cubic HfAuCu$_4$ in F-43m
functional: PET-MAD-S 1.6 (machine-learned potential)
longitudinal speed of sound in a polycrystal: 4.419 km/s
transverse speed of sound in a polycrystal: 2.439 km/s
elastic Debye temperature: 339.7 K

monoclinic C$_5$H$_5$ClIN in P2$_1$/m, -0.75% [001] uniaxial strain
functional: r2SCANh
calculated smallest direct gap: 3.045 eV

MoCr2C in Cmcm, +1.5% uniaxial strain along [100], other dimensions held
functional: PET-OMat-S (machine-learned potential)
energy relative to the unstrained cell: 3.348 meV/atom
uniaxial stress, positive in tension: 6.657 GPa

rhombohedral V$_3$Ta$_4$ in R-3, in the V$_3$Mo$_4$ lattice
functional: r2SCAN meta-GGA
mean distance to the nearest neighbour: 2.625 Å
mean distance from the Ta site to its 8 nearest neighbours: 2.668 Å

ScGaNb2O8 in P-1, +1.5% biaxial strain in the (010) plane
functional: r2SCAN0
calculated smallest direct gap: 5.922 eV

Cs2UO2Cl4 in C2/m, +2.25% biaxial strain in the (001) plane
functional: r2SCAN+D4
energy relative to the unstrained cell: 2.126 meV/atom
mean in-plane stress, positive in tension: 0.497 GPa

monoclinic In$_8$Sb$_2$AsP$_3$ in Pm
functional: r2SCAN+rVV10
formation energy: -0.12 eV/atom

trigonal Co$_7$Ni$_2$Cu in P3m1, 8 GPa
functional: DFT (PBEsol)
density of states within about 0.2 eV of the Fermi level: 0.852 states/eV per atom
spin polarisation near the Fermi level: -62.43 %
largest spin moment on one atom: 1.561 μB

MnFe2PdNi2 in Pmmm
functional: SevenNet-l3i5 (machine-learned potential)
remark: not the ground state
formation energy: -0.07 eV/atom

monoclinic Y$_4$Sb$_3$Bi in P2/c
functional: HSE06 hybrid DFT
remark: doubtful: it includes the strain energy of another functional's geometry
formation energy: -1.34 eV/atom

B11 TiAg, +0.8% [110] uniaxial strain
functional: HLE17
density of states within about 0.2 eV of the Fermi level: 0.772 states/eV per atom

rhombohedral ScCuOSe in R-3m
functional: HSE06 hybrid DFT
calculated band gap: 1.75 eV

cubic Co$_7$Cu in Fm-3m
functional: SevenNet-0 (machine-learned potential)
formation energy: 0.07 eV/atom

hexagonal-diamond germanium in P6$_3$/mmc, under biaxial strain of +3% in the (11-20) plane
functional: DFT (PBEsol)
energy relative to the unstrained cell: 18.91 meV/atom
mean in-plane stress, positive in tension: 4.322 GPa

trigonal MnSeTe in P3m1
functional: HSE06 hybrid DFT
calculated band gap: 0.00 eV

orthorhombic AgCu$_3$Al$_8$ in C222
functional: WC
remark: doubtful
density of states within about 0.4 eV of the Fermi level: 0.319 states/eV per atom